First-principles data

r²SCAN predicts that an In atom (with a share of the trapped electrons; neighbours O at 2.07, 2.12, 2.21 and 2.25 Å; nearest metal Zn at 2.87 Å; 2.32 Å from the defect) at an O vacancy holding one H (charge -1; as H on metal; the missing O was bonded to 3 In and 1 Zn; nearest metals In at 2.2 Å, In at 2.2 Å, Zn at 2.3 Å, In at 2.3 Å and In at 3.1 Å) in amorphous In-Zn-O with In:Zn = 1:2 (remark: not checked against measurements; a learned potential made the glass; it may ionize in a larger cell; metals trap two of the electrons, and in HSE06 such forms are almost never as stable as charge +1; without the cell's charged background, about 0.2 eV higher per unit of positive charge; with the core hole its sign may differ) has an initial-state indium 1s core-electron binding energy minus its mean value in the film without defects of 0.13 eV and an initial-state ΔBE(In 1s) vs. the same atom without the defect of 0.35 eV. r²SCAN gives an In atom (bonded to 5 O; to 6 O without the defect; 2.35 Å from the defect) at an O vacancy holding one H (charge -1; as H on metal; the missing O was bonded to 2 In and 1 Ga; nearest metals Ga at 1.9 Å, In at 2.1 Å, In at 2.3 Å, In at 3.2 Å and Ga at 3.3 Å) in amorphous In-Ga-O with In:Ga = 2:1 (remark: not checked against measurements; a learned potential made the glass; metals trap two of the electrons, and in HSE06 such forms are almost never as stable as charge +1; without the cell's charged background, about 0.2 eV higher per unit of positive charge; with the core hole its sign may differ) an initial-state indium 1s core-electron binding energy minus its mean value in the film without defects of -0.02 eV and an initial-state ΔBE(In 1s) vs. the same atom without the defect of 0.55 eV. r²SCAN gives an In atom (bonded to 5 O; 3.99 Å from the defect) at an O vacancy holding one H (charge +1; as H on metal; the missing O was bonded to 1 Ga and 3 Zn; nearest metals Zn at 1.6 Å, Ga at 2.3 Å, Zn at 2.5 Å, Ga at 3.0 Å and Zn at 3.2 Å) in amorphous mixed oxide of indium, gallium and zinc in the atomic proportions 1:3:6 (remark: not checked against measurements; a learned potential made the glass; without the cell's charged background, about 0.2 eV higher per unit of positive charge; with the core hole its sign may differ) an initial-state indium 1s core-electron binding energy minus its mean value in the film without defects of 0.45 eV and an initial-state ΔBE(In 1s) vs. the same atom without the defect of 0.24 eV. r²SCAN predicts that an In atom (bonded to 5 O; 3.97 Å from the defect) at an O vacancy with one H 3.0 Å away (charge -1; as H on metal; the missing O was bonded to 1 In and 2 Zn; the metals nearest to the vacant site are In at 1.5 Å, Zn at 1.7 Å, Zn at 2.6 Å, Ga at 3.1 Å and Zn at 3.1 Å) in amorphous mixed oxide of indium, gallium and zinc in the atomic proportions 1:1:4 (remark: not checked against measurements; a learned potential made the glass; metals trap two of the electrons, and in HSE06 such forms are almost never as stable as charge +1; without the cell's charged background, about 0.2 eV higher per unit of positive charge; with the core hole its sign may differ) has an initial-state indium 1s core-electron binding energy minus its mean value in the film without defects of 0.11 eV and an initial-state ΔBE(In 1s) vs. the same atom without the defect of -0.03 eV. r²SCAN predicts that an In atom (with a share of the trapped electrons; neighbours O at 2.12, 2.18, 2.26 and 2.45 Å; nearest metal Ga at 3.10 Å; 1.76 Å from the defect) at an O vacancy (charge 0; the missing O was bonded to 2 In and 1 Ga; nearest metals In at 1.5 Å, In at 1.8 Å, Ga at 2.2 Å, In at 3.6 Å and Ga at 3.7 Å) in amorphous mixed oxide of indium, gallium and zinc in the atomic proportions 3:2:1 (remark: not checked against measurements; a learned potential made the glass; the structure isn't a minimum in HSE06; with the core hole its sign may differ) has an initial-state indium 1s core-electron binding energy minus its mean value in the film without defects of 0.44 eV and an initial-state ΔBE(In 1s) vs. the same atom without the defect of 0.34 eV. r²SCAN predicts that an In atom (bonded to 6 O; 3.80 Å from the defect) at interstitial H (charge -1; as H on metal; nearest metals Zn at 1.6 Å, Zn at 1.7 Å, In at 2.9 Å, In at 3.3 Å and Zn at 3.6 Å) in amorphous In-Zn-O with In:Zn = 2:1 (remark: not checked against measurements; a learned potential made the glass; usually not the lowest form at this charge; includes a lasting rearrangement of the glass; without the cell's charged background, about 0.2 eV higher per unit of positive charge; with the core hole its sign may differ) has an initial-state indium 1s core-electron binding energy minus its mean value in the film without defects of -0.20 eV and an initial-state ΔBE(In 1s) vs. the same atom without the defect of 0.15 eV. r²SCAN predicts that an In atom (bonded to 5 O; 3.51 Å from the defect) at interstitial H (charge +1; as a hydroxyl; nearest metals Zn at 2.5 Å, In at 2.6 Å, In at 2.6 Å, In at 3.0 Å and Zn at 3.2 Å) in amorphous In-Zn-O with In:Zn = 5:1 (remark: not checked against measurements; a learned potential made the glass; without the cell's charged background, about 0.2 eV higher per unit of positive charge; with the core hole its sign may differ) has an initial-state indium 1s core-electron binding energy minus its mean value in the film without defects of -0.07 eV and an initial-state ΔBE(In 1s) vs. the same atom without the defect of 0.03 eV. r²SCAN predicts that an In atom (bonded to 6 O; 3.31 Å from the defect) at interstitial H (charge -1; as a hydroxyl; nearest metals In at 2.5 Å, In at 2.5 Å, In at 2.8 Å, In at 3.0 Å and In at 3.3 Å) in amorphous In-Ga-O with In:Ga = 3:1 (remark: not checked against measurements; a learned potential made the glass; it may ionize in a larger cell; metals trap two of the electrons, and in HSE06 such forms are almost never as stable as charge +1; includes a lasting rearrangement of the glass; without the cell's charged background, about 0.2 eV higher per unit of positive charge; with the core hole its sign may differ) has an initial-state indium 1s core-electron binding energy minus its mean value in the film without defects of 0.08 eV and an initial-state ΔBE(In 1s) vs. the same atom without the defect of 0.00 eV. r²SCAN gives an In atom (bonded to 5 O; 3.87 Å from the defect) at interstitial H (charge -1; as H on metal; nearest metals Ga at 1.6 Å, In at 2.9 Å, In at 3.1 Å, Zn at 3.2 Å and In at 3.3 Å) in amorphous In-Ga-Zn oxide (In:Ga:Zn = 10:1:1) (remark: not checked against measurements; a learned potential made the glass; the structure isn't a minimum in HSE06; usually not the lowest form at this charge; without the cell's charged background, about 0.2 eV higher per unit of positive charge; with the core hole its sign may differ) an initial-state indium 1s core-electron binding energy minus its mean value in the film without defects of -0.10 eV and an initial-state ΔBE(In 1s) vs. the same atom without the defect of -0.10 eV. r²SCAN gives an In atom (with a share of the trapped electrons; neighbours O at 2.07, 2.21, 2.27 and 2.46 Å; nearest metal Zn at 2.55 Å; 1.76 Å from the defect) at an O vacancy (charge 0; the missing O was bonded to 1 In and 2 Zn; nearest metals Zn at 1.2 Å, In at 1.8 Å, Zn at 2.5 Å, Zn at 3.3 Å and Zn at 3.3 Å) in amorphous In-Ga-Zn oxide (In:Ga:Zn = 2:1:3) (remark: not checked against measurements; a learned potential made the glass; with the core hole its sign may differ) an initial-state indium 1s core-electron binding energy minus its mean value in the film without defects of 0.27 eV and an initial-state ΔBE(In 1s) vs. the same atom without the defect of 0.51 eV. r²SCAN predicts that an In atom (bonded to 5 O; 2.54 Å from the defect) at interstitial H (charge -1; as a hydroxyl; nearest metals Ga at 2.3 Å, Ga at 2.5 Å, In at 2.5 Å, In at 3.2 Å and In at 3.2 Å) in amorphous In-Ga-O with In:Ga = 1:1 (remark: not checked against measurements; a learned potential made the glass; metals trap two of the electrons, and in HSE06 such forms are almost never as stable as charge +1; includes a lasting rearrangement of the glass; without the cell's charged background, about 0.2 eV higher per unit of positive charge; with the core hole its sign may differ) has an initial-state indium 1s core-electron binding energy minus its mean value in the film without defects of -0.39 eV and an initial-state ΔBE(In 1s) vs. the same atom without the defect of -0.08 eV. r²SCAN predicts that an In atom (bonded to 5 O; 3.93 Å from the defect) at interstitial H (charge +1; as a hydroxyl; nearest metals Ga at 2.5 Å, Ga at 2.5 Å, Zn at 2.9 Å, In at 3.0 Å and In at 3.9 Å) in amorphous mixed oxide of indium, gallium and zinc in the atomic proportions 1:2:1 (remark: not checked against measurements; a learned potential made the glass; without the cell's charged background, about 0.2 eV higher per unit of positive charge; with the core hole its sign may differ) has an initial-state indium 1s core-electron binding energy minus its mean value in the film without defects of 0.23 eV and an initial-state ΔBE(In 1s) vs. the same atom without the defect of -0.02 eV. r²SCAN gives an In atom (with a share of the trapped electrons; neighbours O at 2.12, 2.15 and 2.22 Å; nearest metal In at 2.82 Å; 1.8 Å from the defect) at an O vacancy with one H 2.6 Å away (charge -1; as H on metal; the missing O was bonded to 4 In; the metals nearest to the vacant site are In at 1.8 Å, In at 2.1 Å, In at 2.3 Å, In at 3.0 Å and In at 3.9 Å) in amorphous In2O3 (remark: not checked against measurements; a learned potential made the glass; it may ionize in a larger cell; metals trap two of the electrons, and in HSE06 such forms are almost never as stable as charge +1; without the cell's charged background, about 0.2 eV higher per unit of positive charge; with the core hole its sign may differ) an initial-state indium 1s core-electron binding energy minus its mean value in the film without defects of 0.48 eV and an initial-state ΔBE(In 1s) vs. the same atom without the defect of 0.13 eV. r²SCAN predicts that an In atom (bonded to 5 O; 3.54 Å from the defect) at interstitial H (charge -1; as a hydroxyl; nearest metals Ga at 2.3 Å, Ga at 2.7 Å, Ga at 2.7 Å, Ga at 2.7 Å and In at 2.8 Å) in amorphous In-Ga-O with In:Ga = 1:5 (remark: not checked against measurements; a learned potential made the glass; metals trap two of the electrons, and in HSE06 such forms are almost never as stable as charge +1; includes a lasting rearrangement of the glass; without the cell's charged background, about 0.2 eV higher per unit of positive charge; with the core hole its sign may differ) has an initial-state indium 1s core-electron binding energy minus its mean value in the film without defects of 0.00 eV and an initial-state ΔBE(In 1s) vs. the same atom without the defect of 0.10 eV. r²SCAN predicts that an In atom (bonded to 5 O; to 6 O without the defect; 3.93 Å from the defect) at an O vacancy holding two H (charge +2; as one H on metal and a hydroxyl; the missing O was bonded to 1 In and 2 Zn; nearest metals Zn at 1.9 Å, Zn at 2.0 Å, In at 2.1 Å, In at 3.3 Å and Ga at 3.4 Å) in amorphous In-Ga-Zn oxide (In:Ga:Zn = 3:1:2) (remark: not checked against measurements; a learned potential made the glass; without the cell's charged background, about 0.2 eV higher per unit of positive charge; with the core hole its sign may differ) has an initial-state indium 1s core-electron binding energy minus its mean value in the film without defects of 0.22 eV and an initial-state ΔBE(In 1s) vs. the same atom without the defect of 0.29 eV. r²SCAN predicts that an In atom (bonded to 5 O; 3.67 Å from the defect) at an O vacancy with one H 2.8 Å away (charge -1; as H on metal; the missing O was bonded to 3 In; the metals nearest to the vacant site are In at 1.6 Å, In at 1.8 Å, In at 2.3 Å, In at 3.2 Å and Ga at 3.6 Å) in amorphous mixed oxide of indium, gallium and zinc in the atomic proportions 3:1:1 (remark: not checked against measurements; a learned potential made the glass; it may ionize in a larger cell; metals trap two of the electrons, and in HSE06 such forms are almost never as stable as charge +1; without the cell's charged background, about 0.2 eV higher per unit of positive charge; with the core hole its sign may differ) has an initial-state indium 1s core-electron binding energy minus its mean value in the film without defects of 0.11 eV and an initial-state ΔBE(In 1s) vs. the same atom without the defect of -0.07 eV.